rutile GeO2, Ag incorporated on the Ge sublattice (Ag_Ge); DD-RSH-CAM (remark: this charge state isn't settled); minimum Ag–O interatomic distance in charge state -2: 2.07 Å; off-center displacement of Ag (charge state -2): 0.00 Å
rhombohedral TiBaO3, Ag incorporated on the Ba sublattice (Ag_Ba); hybrid DFT (HSE06); minimum Ag–O interatomic distance in charge state +1: 1.99 Å; off-center displacement of Ag (charge state +1): 1.39 Å; minimum Ag–O interatomic distance in charge state -1: 2.61 Å; off-center displacement of Ag (charge state -1): 0.22 Å
ferroelectric TaLiO3 [R3c, #161], Ag incorporated on the Li sublattice (Ag_Li); hybrid DFT (HSE06); minimum Ag–O interatomic distance in charge state +4: 1.97 Å; off-center displacement of Ag (charge state +4): 0.29 Å; minimum Ag–O interatomic distance in charge state +3: 2.00 Å; off-center displacement of Ag (charge state +3): 0.23 Å; minimum Ag–O interatomic distance in charge state +2: 2.14 Å; off-center displacement of Ag (charge state +2): 0.15 Å
HfZrO4 [P21], interstitial Ag, an ordered alloy; DFT (r2SCAN); minimum Ag–O interatomic distance in charge state +3: 1.94 Å
orthorhombic ZrPbO3 [Pbam, #55], Ag incorporated on the Zr sublattice (Ag_Zr); hybrid DFT (HSE06); minimum Ag–O interatomic distance in charge state +1: 2.00 Å; off-center displacement of Ag (charge state +1): 0.10 Å; minimum Ag–O interatomic distance in charge state 0: 2.01 Å; off-center displacement of Ag (charge state 0): 0.07 Å; minimum Ag–O interatomic distance in charge state -1: 2.01 Å; off-center displacement of Ag (charge state -1): 0.07 Å